Calculated properties

- hexagonal LiIBr₂ (space group P6₃/mmc): BEEF-vdW frequency of the lowest Γ-point optical mode (negative values denote imaginary frequencies) 30.84 1/cm
- tetragonal Ca<sub>2</sub>NiIn (space group P4/mmm, tetragonal): SG4 DOS near E<sub>F</sub> (about ±0.4 eV) 0.652 states/eV per atom
- trigonal Zr<sub>2</sub>VC<sub>2</sub>N (space group P-3m1, trigonal): r²SCAN average volume per atom 11.3 Å³ per atom
- SrCaZnGa (space group F-43m), on the lattice of SrCaMgGa: AM05 calculated E<sub>g</sub> 0.00 eV